Compound  Space group  System  Functional  Remark  Result
(100)-oriented Si$_{0.5}$Ge$_{0.5}$ with a 2×1 surface whose dimer atoms each carry one H  -  etch step (*Ge)2(*SiH)Ge• + CH3Cl(g) → (*Ge)2(*SiH)GeCl + CH3(g) (the dangling bond taking Cl from CH3Cl), 1.22 nm² cell  transition-state theory on HSE06-D3(BJ)//r2SCAN+rVV10 with a ωB97M-V cluster correction  r2SCAN+rVV10 missed its lab check on barriers; one random arrangement of the alloy; semilocal DFT tends to lower or remove radicals' barriers  log10 of the elementary-step rate per free surface site in s⁻¹ from the gas at p = 1 Torr and T = 25 °C -6.1; log10 of the elementary-step rate per free surface site in s⁻¹ from the gas at p = 1 Torr and T = 250 °C -1.8; log10 of the elementary-step rate per free surface site in s⁻¹ from the gas at p = 1 Torr and T = 600 °C 0.7; log10 of the rate constant in s⁻¹ for reaction from the adsorbed state at 25 °C -0.8; log10 of the rate constant in s⁻¹ for reaction from the adsorbed state at 250 °C 5.1; log10 of the rate constant in s⁻¹ for reaction from the adsorbed state at 600 °C 8.2
F-modified (100) Si (2×1 reconstruction, starting termination of 1 OH + 1 H per dimer, OH on one side of the row only, 3.4 F-for-OH substitutions per nm²)  -  recoil ejection of SiF from the surface, kick along the outward normal to the group SiF as a whole, which has 3 Si-Si bonds to the surface and whose Si lies 1.51 Å below the highest atom, 1.18 nm² cell at 0 K, one trajectory after a recoil of 8.666 eV  r2SCAN molecular dynamics  -  max. SiF restoring force 4.66 eV/Å; Δz(SiF) at peak force 1.19 Å; SiF desorption angle, measured from the normal as it comes clear 44 °; lateral kinetic energy of SiF as it clears the surface 0.55 eV; KE_rot + KE_vib of SiF as it clears the surface 0.06 eV; slab kinetic energy as SiF clears the surface 0.73 eV
RuO(OH)* dissociation into RuO* and OH* on the Al/Ru-terminated RuAl(110) surface  -  -  RPBE//rev-vdW-DF2  this method puts whole depositions too far uphill  surface reaction energy ΔE, each adsorbate in its own cell 0.03 eV
the reaction Cu(CH3)* → Cu* + CH3* on Al/Cu-terminated θ-CuAl2(101)  -  -  harmonic transition-state theory on r2SCAN+rVV10//rev-vdW-DF2  the same calculation in rev-vdW-DF2 missed its lab check on barriers  log₁₀ of the forward rate constant k$_{f}$ (s⁻¹) at 200 °C 12.1; log₁₀ of the forward rate constant k$_{f}$ (s⁻¹) at 300 °C 12.2; log₁₀ of the forward rate constant k$_{f}$ (s⁻¹) at 400 °C 12.3; log10 of the reverse rate constant in s⁻¹ at 300 °C, per site at unit coverages 9.8
co-substituted antipolar Pbca-Hf$_{0.5}$Zr$_{0.5}$O$_{2}$ with Y at a cation fraction of 6.25% and H at an anion fraction of 3.12%  -  stress-free, one quasi-random Hf15Zr15Y2O62H2 cell  HSE06 on r2SCAN+rVV10 geometries  not checked against measurements  highest occupied level relative to that of the polar Pca2_1 phase, aligned at the anions -0.07 eV; CBM relative to the polar Pca21 phase's CBM, anion-aligned -0.18 eV
Ir  Fm$\bar{3}$m, cubic  randomly placed W atoms on Ir sites, 12.0 per 100 lattice sites  r2SCAN on PBEsol geometries  -  approximate relative contribution of iridium to the PDOS at E$_{F}$ 91 %; approximate relative contribution of tungsten to the PDOS at E$_{F}$ 9 %
gaseous Hg(C9H18NS2)2 (C9H18NS2 has SMILES CC(C)CN(CC(C)C)C(=S)[S-])  -  from the crystal with space group C2/c, 4 formula units per primitive cell  rev-vdW-DF2  -  total dipole moment μ$_{tot}$ 0.07 D; ⟨Hg–S⟩ 2.596 Å
gas-phase ion-pair formation e⁻ + Zr(NH2)3(NMe2) → Zr(NH2)2(NMe2)⁺ + NH2⁻ + e⁻  -  -  CCSD(T)//ωB97X-D3(BJ)  not checked against measurements  E$_{th}$ (thermochemical, 0 K) 9.08 eV
F-decorated O vacancy near the Al$_{2}$O$_{3}$ interface on the Ga-terminated GaAs(001) surface  -  0.1 Å into the amorphous Al2O3 from interface 1, the upper cation-terminated (001) face of GaAs against Al2O3  HSE06 hybrid DFT  one site in one model; a metastable level; this method missed its lab check  defect transition level (0/-1) above E$_{V}$ of GaAs 0.47 eV
gaseous Sn(OH)(iPr-amd)  -  name: (N,N'-diisopropylacetamidinato)(hydroxo)tin  B2GP-PLYP-D3(BJ)//ωB97X-D3(BJ)  not checked against measurements  vertical ionization energy 7.78 eV; adiabatic ionization energy 7.32 eV
amorphous Zn2SiO4  -  reaction Si-O + H2 → Si-H + H-O of one molecule with one Si-O bond, at one 1.61 Å bond picked as typical, with the attacked Si bonded to 4 O, and the leaving O to 1 Si and 2 Zn at angles of 118° and 148° to the bond  rev-vdW-DF2 on r2SCAN+rVV10 geometries  barely checked against measurements; a learned potential made the glass; other bonds change too; probably about 0.2 eV too low, to judge by coupled cluster on molecules; the search is unsure in glasses with a metal; reducing the cations instead may be far more favourable; the highest of 2 saddles; the attacked bond doesn't fully break; a higher saddle may lie on the way  relative TS energy ΔE$_{TS}$ (w.r.t. the gas-phase reactant and guest-free glass) 1.79 eV; barrier height from the molecule's lowest-energy configuration adjacent to the bond 1.83 eV
HI_ad → H_ad + I_ad on WSi$_{2}$(112) (tetragonal, Si termination, preadsorbed O at 14.5 nm⁻²)  -  1.24 nm² cell  optB88-vdW//rev-vdW-DF2  the same calculation in rev-vdW-DF2 missed its lab check on clean surfaces' barriers; the layer has a lower arrangement that the search missed; the barrier may be too high, as the path starts above the reactants' lowest state; the surface itself rearranges; the layer rearranges into a higher form than its reference, and a lower one may exist; may include a further rebuilding of the surface; the clean surface's value is doubtful  transition-state destabilization relative to the clean surface, both energies referenced to the gas (positive = less stable) 2.04 eV